Computed values

Task: estimate the scalar-relativistic PBE0 result for an isolated Se⁰–Rh⁰ atom pair (unrestricted formalism, lowest electronic state obtained) (remark: unlike r2SCAN's).
Answer: N_α − N_β at R = 1.5 Å 3 and N_α − N_β at R = 1.6 Å 3

Task: estimate the DFT-r2SCAN result for Mn_i migration in beta-silicon nitride (path: the lowest for long-range travel along one line, charge 0) (remark: a doubtful electronic state; not checked against measurements).
Answer: migration barrier E_m 0.33 eV and activation volume for migration (positive when the barrier increases with pressure) 0.7 Å^3

Q: What does transition-state theory with Eckart tunneling on r²SCAN-D4//ωB97X-D3(BJ) give for the homogeneous gas reaction BBr3 + CH3 → BBr2 + CH3Br (abstraction route)?
A: The log₁₀ of the second-order rate constant (cm³ molecule⁻¹ s⁻¹) in the infinite-pressure limit at 100 °C is -26.6, the log₁₀ of the second-order rate constant (cm³ molecule⁻¹ s⁻¹) in the infinite-pressure limit at 200 °C is -23.6, the log₁₀ of the second-order rate constant (cm³ molecule⁻¹ s⁻¹) in the infinite-pressure limit at 300 °C is -21.7 and the log₁₀ of the second-order rate constant (cm³ molecule⁻¹ s⁻¹) in the infinite-pressure limit at 400 °C is -20.4.

Task: estimate the RPBE + Boltzmann transport result for C49 HfSi2 in Cmcm (remark: the same calculation in r2SCAN missed its lab check).
Answer: ρ_ph along the a axis at 373 K 20.3 uOhm cm, phonon-limited electrical resistivity along b at 373 K 53.5 uOhm cm, electron-phonon resistivity at 373 K along [001] 17.3 uOhm cm and directionally averaged electron-phonon resistivity at 373 K 23.8 uOhm cm

Q: What does scalar-relativistic LDA give for a free pair of neutral rhenium atoms (lowest-energy state found, zero impact parameter, as a function of c.m. collision energy) (remark: not checked against measurements; lacks spin-orbit coupling, which matters here)?
A: The r_min(E = 1 eV) is 1.653 Å, the r_min(E = 3 eV) is 1.619 Å, the r_min(E = 10 eV) is 1.530 Å, the r_min(E = 30 eV) is 1.393 Å and the r_min(E = 100 eV) is 1.190 Å.

Q: What does DFT-HSE06 give for ZrO2 (polar orthorhombic, No. 29) doped with Ge and Ti on 3.12% and 3.12% of the cation sites respectively (at zero stress, single quasirandom Zr30GeTiO64 supercell without domain walls, tensor axes: 1 long axis, 3 along P (P = 0 in fluorite)) (remark: not checked against measurements)?
A: The elastic modulus C44 is 81 GPa, the elastic modulus C55 is 58 GPa and the elastic modulus C66 is 102 GPa.

Task: estimate the r²SCAN+rVV10 result for the band of the bend of OH bonded to Si (mixed with the skeletal bend at CH bonded to two C and Hf; Si-O stretch of OH bonded to Si; the lower in wavenumber of 2 such; one mode per cell) at the reacting site after the step O-H* + Hf(MeCp)2Me(OMe) → O-Hf(MeCp)2(OMe)* + CH4 on α-cristobalite SiO2(101) with 4.9 single silanols per nm² (1.6 nm² cell) (remark: the product may have lower forms).
Answer: proportion of the band due to the named motion 33 %

Task: estimate the PBEsol ΔSCF on r²SCAN+rVV10 geometries result for a C atom (in CH3; bonded to 3 H, and to 3 Mo of the surface) of the adsorbed product of the step InMe3 → InMe2* + Me* on clean Mo(110) (surface concentration Γ = 0.89 nm⁻²) (remark: its lab check passed, but had no case like this; the product may have lower forms).
Answer: C 1s core-level binding energy relative to E_F (calibrated against one experimental peak) 284.31 eV

Q: What does DFT-r2SCAN give for the F_O defect in a-In-Ga-Zn-O with a cation ratio of In:Ga:Zn = 1:4:1 (3-fold O site, pre-defect bonds to Ga of 1.80/1.81/2.03 Å) (remark: a learned potential made the glass; not checked against measurements; one site in one model)?
A: The reaction energy for filling the oxygen vacancy with ½F2 (charge state 0 → +1, Fermi level at the CBM, negative if favorable) is -4.00 eV and the reaction energy for filling the oxygen vacancy with ½F2 (charge state +2 → +1, Fermi level at the CBM, negative if favorable) is -5.51 eV.

Q: What does CCSD(T)//ωB97X-D3(BJ) give for bond breaking in a free BiO molecule to give neutral Bi and O atoms (remark: not checked against measurements)?
A: The dissociation energy at 0 K is 3.62 eV.

Q: What does HISS give for self-trapped holes (a peroxide at charge +2) in amorphous Ga-Zn oxide (Ga:Zn = 1:5) (on atoms within a few Å of an O site at the top of the valence band, originally bonded to Zn at 1.91 Å, Zn at 1.92 Å, Zn at 2.06 Å, Zn at 2.08 Å) (remark: a learned potential made the glass; not checked against measurements, and a related check on crystals missed; one site in one model)?
A: The transition level ε(0/2+) measured down from the CBM is 2.59 eV and the transition level ε(0/2+) measured from the VBM is 0.81 eV.

Q: What does r²SCAN+rVV10 give for polar orthorhombic Hf0.5Zr0.5O2 (space group 29) with cation-site Cd at 3.12% and compensating O vacancies on 1.56% of the O sublattice (fully relaxed Zr16Hf15CdO63 supercell, one special quasi-random structure)?
A: The average low-frequency dielectric constant at constant strain is 22.9, the clamped static relative permittivity along a (long axis) is 20.1, the static dielectric constant along b at fixed strain is 24.2 and the static k value along the polar c axis at fixed strain is 24.4.

Task: estimate the PBEsol + Boltzmann transport result for hcp zinc in P6_3/mmc.
Answer: electron mean free path λ along a at 295 K, from the ρλ product and the phonon-limited resistivity 19.8 nm, λ_c at 295 K, electron mean free path from (ρλ)_c/ρ_ph,c 12.7 nm, λ_e along a (current-weighted, T = 295 K) 20.2 nm and λ_e along c (current-weighted, T = 295 K) 14.7 nm

Q: What does harmonic transition-state theory on RPBE//rev-vdW-DF2 give for the splitting of cyclo[C(CH2CH3)(SiCl3)CHCHCHCH] into cyclo[C(CH2CH3)(SiCl2)CHCHCHCH] and atomic chlorine on silicon-terminated IrSi(011) (all species adsorbed, axes b < a < c)?
A: The log10 k_fwd (s⁻¹) at 200 °C is -11.8, the log10 k_fwd (s⁻¹) at 300 °C is -7.4, the log10 k_fwd (s⁻¹) at 400 °C is -4.3, the log10 k_b (s⁻¹ per site, unit coverages) at 300 °C is -19.1 and the log10 of the reactive sticking coefficient at 300 °C is -26.8.

Q: What does DFT-HSE06 give for a C vacancy near the interface of SiO2 on 4H-SiC(1-100) (5.6 Å into the 4H-SiC from interface 1, at a site bonded to 4 Si) (remark: one site in one model; this method missed its lab check)?
A: The vertical charge transition level (charge +2 to +1) above the valence-band maximum of 4H-SiC is 1.88 eV, the energy gained by relaxing the defect in charge state +1 from the geometry of charge state +2 is 0.40 eV, the vertical charge transition level (charge +1 to +2) above the valence-band maximum of 4H-SiC is 0.94 eV, the energy gained by relaxing the defect in charge state +2 from the geometry of charge state +1 is 0.54 eV and the configuration-coordinate difference ΔQ between the +2 and +1 charge states is 1.7 amu^½ Å.

Q: What does DD-PBE0 on HSE06 geometries give for Al on Ti's site in rutile TiO2 in P42/mnm (charge 0, spin 1/2, about C1 symmetry, nucleus: O with 3 Ti at 1.95 to 1.96 Å, 2.73 Å from the atom with the most spin, mean of 2 alike)?
A: The ¹⁷O isotropic hyperfine coupling constant is -2.93 MHz, the b(¹⁷O) in A∥ = a + 2b is -4.49 MHz, the C_Q(¹⁷O) is 1.55 MHz and the spin density integrated over the atom's Voronoi cell is 0.025 electrons.

Task: estimate the r²SCAN+rVV10 on rescaled rev-vdW-DF2 geometries result for a single As_Si defect in the first atomic layer of Ti5Si3(0001) (Si/Ti termination) (remark: the same calculation in rev-vdW-DF2 missed its lab check on pure metals; the slab may have a lower magnetic state).
Answer: formation energy of substitutional As at the Si site relative to AsH3(g) − 3/2 H2(g) and Si(s) -2.05 eV and impurity segregation energy, E(this site) − E(same site type 5.1 Å deep) -0.86 eV

Q: What does HSE06//r²SCAN+rVV10 give for a single Cu adatom on bare GaAs(110) (remark: the same calculation in r2SCAN+rVV10 missed its lab check on barriers; the adatom is metastable, as it's lower once it enters or rearranges the surface)?
A: The hopping diffusion barrier E_hop along the lowest-barrier direction is 0.109 eV and the activation energy for surface diffusion by hopping, second-lowest-barrier direction is 0.732 eV.

Q: What does r²SCAN-D4//PBE0-D3(BJ) give for the gas-phase reaction Zr(OiPr)4 → Zr(OH)(OiPr)3 + propene (remark: not checked against measurements; a structure keeps a stray imaginary mode)?
A: The enthalpy of reaction at 298 K is 73.4 kJ/mol.

Q: What does ωB97M-V without VV10//ωB97X-D3(BJ) give for gaseous PGMEA (name: 1-methoxy-2-propyl acetate)?
A: The dipole moment is 2.16 D and the mean static electronic polarizability volume α′ is 13.2 Å^3.

Q: What does transition-state theory on optB88-vdW//r²SCAN+rVV10 give for the reaction [C4H9N]H* + Ru(EtCp)2 → [C4H9N]Ru(EtCp)* + EtCpH (Ru(EtCp)2 = bis(ethylcyclopentadienyl)ruthenium) at a full inhibitor layer of butylamine (bound by BuNH2 → C4H10N* + ½ H2; 2.5 per nm²) on bare Ru(0001) (1.57 nm² cell, gas at 10 Pa) (remark: not checked against measurements; an unconfirmed saddle; with estimated vibrations)?
A: The log k (base 10, k in s⁻¹) for the surface reaction from the adsorbed state at 250 °C is -9.9.

Q: What does r²SCAN on r²SCAN+rVV10 geometries give for reacted HCOOH (turned into CH3O2 (with H from the slab, on Si)) on Si0.5Ge0.5(100)-2×1 with 1 ML of H (one on every dimer atom) (surface concentration Γ = 0.82 nm⁻²) (remark: one random arrangement of the alloy; other products may be lower)?
A: The ΔVL on adsorption with respect to the adsorbate-free substrate is -0.01 eV.

Q: What does PBEsol + Boltzmann transport with a constant mean free path give for Zr5AgPb3 in P63/mcm (r2SCAN structure) (remark: the same calculation in r2SCAN missed its lab check; the mean Hall coefficient's sign depends on the scattering that is assumed; so anisotropic that a polycrystal's value can lie far from the mean)?
A: The single-band carrier concentration at 295 K from the absolute value of the mean R_H is 2.94 ×10²² cm⁻³ and the μ_H/λ at 295 K (mean free path λ in nm) is 1.05 cm²/(V s).

Q: What does rev-vdW-DF2 give for solid Pd(C12H28NP2Te2)2 (C12H28NP2Te2 has SMILES CC(C)P(=[Te])(N=P([Te-])(C(C)C)C(C)C)C(C)C) (molecular crystal, space group P-1, Z = 1 in the primitive cell)?
A: The d_avg(Pd–Te) is 2.627 Å, the closest intermolecular H···H contact is 2.15 Å, the shortest intermolecular Te···H distance is 3.07 Å and the shortest intermolecular C···H distance is 2.86 Å.

Task: estimate the ωB97X-D3(BJ) result for the gas-phase ligand exchange Ni(CH2CHCH2)Cp + SiH2Cl2 → NiHCp + SiHCl2CH2CHCH2.
Answer: molar reaction entropy Δ_rS at T = 298 K and p = 1 bar 49.1 J/(mol K) and ΔZPE of reaction -8.1 kJ/mol

Q: What does DFT-r2SCAN give for an O atom (bonded to 2 In and 1 Ga at 1.84 to 2.09 Å) in amorphous 2:2:1 indium-gallium-zinc oxide (pristine structure from quench run 8) (remark: such values missed their lab check; a learned potential made the glass)?
A: The ¹⁷O quadrupole coupling constant (C_Q) is 4.68 MHz and the quadrupolar asymmetry parameter η_Q is 0.26.

Task: estimate the ωB97M-V//PBE0-D3(BJ) result for the gas-phase reaction PdCl2 → PdCl + Cl (remark: not checked against measurements; spin-orbit coupling is treated only roughly).
Answer: BDE at 298 K 198.7 kJ/mol, ΔG (298 K, 1 bar) 161 kJ/mol, ΔG (500 K, 1 bar) 134 kJ/mol and ΔG (700 K, 1 bar) 108 kJ/mol

Q: What does DFT-r2SCAN give for an In atom (bonded to 6 O; 3.86 Å from the defect) at an O vacancy (charge 0; the missing O was bonded to 2 Ga and 1 Zn; nearest metals Ga at 1.6 Å, Ga at 1.6 Å, Zn at 2.4 Å, Zn at 3.2 Å and Zn at 3.6 Å) in amorphous 1:1:2 indium-gallium-zinc oxide (remark: not checked against measurements; a learned potential made the glass; with the core hole its sign may differ)?
A: The ΔE_B(In 1s, initial state) with respect to the pristine-film In average is 0.04 eV and the initial-state contribution to the In 1s binding energy shift, referenced to the same atom with no defect present is 0.20 eV.

Q: What does r²SCAN+rVV10//rev-vdW-DF2 give for the reaction CH3C(CH2)CH3* → CH3C(CH)CH3* + H* on Cu(111) (remark: the same calculation in rev-vdW-DF2 missed its lab check)?
A: The forward activation barrier from the adsorbed reactant is 1.39 eV and the transition-state energy relative to the gas-phase reactant is 0.67 eV.

Q: What does ωB97M-V//ωB97X-D3(BJ) give for gaseous Hf(OEt)3 (name: triethoxohafnium) (remark: not checked against measurements)?
A: The vertical ionisation energy (VIE) is 6.10 eV, the ionization energy (adiabatic) is 5.79 eV, the vertical first electron affinity is 0.27 eV, the adiabatic electron affinity (EA_a) is 0.33 eV and the first VDE of the corresponding monoanion is 0.38 eV.

Q: What does r²SCAN ΔSCF give for F on O's site next to interstitial H in HfZrO4 in Pc (polar orthorhombic phase, Hf and Zr in alternate (001) planes, charge -2, on the O site with 2 Zr at 2.04 to 2.16 Å and 1 Hf at 2.13 Å, atom: Zr with 1 H at 1.92 Å, 6 O at 2.16 to 2.88 Å and 1 F at 2.24 Å, 1.9 Å from the defect) (remark: such values missed their lab check, which had only other elements)?
A: The change in zirconium 3d binding energy from its perfect-crystal value is -1.96 eV, the Zr 3d BE shift due to initial-state effects, relative to the perfect lattice is -1.17 eV and the screening contribution to the Zr 3d binding-energy shift with respect to the pristine crystal is -0.79 eV.

Task: estimate the HSE06 ΔSCF on r²SCAN geometries result for an O atom (of a hydroxyl; neighbours Zn at 2.02 Å (which has 4 O), In at 2.16 Å (5 O), In at 2.34 Å (6 O); H at 1.010 Å; 1.01 Å from the defect) at interstitial H (charge +1; as a hydroxyl; nearest metals Zn at 2.4 Å, Zn at 2.6 Å, Zn at 2.6 Å, In at 2.7 Å and In at 2.8 Å) in amorphous In-Zn-O with In:Zn = 1:2 (remark: a learned potential made the glass; without the cell's charged background, about 0.2 eV higher per unit of positive charge).
Answer: O 1s XPS binding energy shift vs. the mean over O atoms in the defect-free film 1.54 eV